First-principles data

When AsBa2O6Sc (Fm-3m) is calculated with r2SCAN, the bulk modulus K is 162 GPa.

When Zr3TiIn (Cmcm) is calculated with r2SCAN, the reflectivity at 450 nm is 53 %, the reflectivity at 550 nm is 56 %, the reflectivity at 633 nm is 59 % and the reflectivity at 650 nm is 60 %.